[BLYP] Sc₂MnAgC (space group P4/mmm): E_form = -0.46 eV/atom
[PET-OMAD-S (machine-learned potential)] Be2SnPbSb4 (space group I-4): V/N = 28.0 A^3/atom
[r²SCAN+D3(BJ)] HfMoSnS₆ (space group Cm): E_form = -0.99 eV/atom
[MACE-MPA-0 (machine-learned potential)] TiCr2AlC2 (space group P63/mmc), +1% uniaxial strain along [0001]: V/N = 10.8 A^3/atom
[r²SCAN+rVV10] Co₃CuAl₄ (space group P3m1): c13 = 87.30 GPa, c33 = 177.0 GPa, c44 = 48.96 GPa, largest local magnetic moment (spin contribution) = 1.837 μB, Poisson's ratio (Hill) = 0.320, aggregate compressional wave velocity VP = 5.978 km s⁻¹
[DD-RSH-CAM] C₆H₆Cl₂N₂O (space group P1̄): calculated bandgap energy = 5.90 eV
[HISS] IrCuAl (space group Imma), on the lattice of CoCuAl: density of electronic states g(E) within roughly 0.2 eV on either side of the Fermi level = 0.391 states/eV per atom
[r2SCAN meta-GGA] ZrMo2O8 (space group C2/m): electron effective mass m* = 1.01 m0
[PET-OMat-S (machine-learned potential)] Ti2VAu (space group Ama2) (remark: without LO-TO splitting): top zone-centre optical mode = 306 1/cm
[r²SCAN+D3(BJ)] Pt₅PdTe₁₂ (space group C2/m): density ρ = 9.289 g/cm³, mean NN distance = 2.687 Å, lattice parameter a = 6.916 Å, b = 11.99 Å, unit cell dimension c = 11.49 Å, cell angle beta (conventional cell) = 101.5 °
[r2SCAN meta-GGA] Pb₂SnTiO₆ (space group P4/mmm): calculated minimum direct band gap = 2.203 eV
[DFT-LDA] Ba₂SOCl₂ (space group C2): E_form = -2.48 eV/atom